First-principles data

When a surface Ti atom (bonded to 2 F and 4 O, and to O of the adsorbate; 1.5 Å below the adsorbate-free surface's top heavy atom) beside intact adsorbed EtOH on fluorinated anatase TiO2(101), with 5.2 terminal F and 5.2 bridging F per nm² (coverage 0.86 per nm²) is calculated with r2SCAN on r2SCAN+rVV10 geometries, the Bader charge on Ti in the ground state is 2.38 e.